DFT results

When Hf₅As₅O₂ (C2/m, monoclinic) is calculated with DFT (PBE), the theoretical density is 10.27 g/cm^3, the average nearest-neighbor distance is 2.410 angstrom, the a-axis length is 12.38 angstrom, the length of lattice vector b is 3.518 angstrom, the lattice parameter c is 9.805 angstrom and the conventional unit cell angle β is 100.5 degrees.
We ran DFT (PBE) on NaHZnP₂O₇ (P1̄, triclinic) (uniaxial ε_[100] = +3%, ε⊥ = 0) (remark: doubtful) and found that its harmonic mean of the directional hole effective masses is 4.761 mₑ.
When Rb3GaO3 (C2/m) is calculated with DFT (PBE) (remark: doubtful: it includes the strain energy of another functional's geometry), the formation enthalpy is -1.48 eV per atom.
When Mg2ZnO3 (P-3m1) (-0.8% biaxial strain in the (0001) plane) is calculated with DFT (PBEsol), the atomic volume is 9.4 Å³/atom.
When Hf3GeO8 (P2/m) (at 3 GPa) is calculated with PBE0@PBE, the calculated minimum direct band gap is 5.011 eV.
We ran MACE-MPA-0 (machine-learned potential) on La₂NiAlO₆ (P4/mmm, tetragonal) and found that its elastic tensor component C44 is 117.1 GPa, its isotropic Poisson ratio (VRH) is 0.265, its longitudinal wave velocity of the polycrystalline aggregate is 6.890 km/s, its vt (polycrystal) is 3.896 km/s and its θD from the mean sound velocity is 573.5 K.
We ran DFT (PBE) on MnFe2Co2Ni7 (Pmmm) (-2% biaxial strain in the (001) plane) and found that its magnetic moment is 1.34 μB per atom.
When TaGeSi (I4mm, tetragonal) (-0.75% equibiaxial strain in (001)) is calculated with DFT (PBEsol), the calculated band-gap energy is 0.00 eV. As measured, unstrained TaGeSi (phase not stated) has a band gap of 0 eV (metallic, no gap).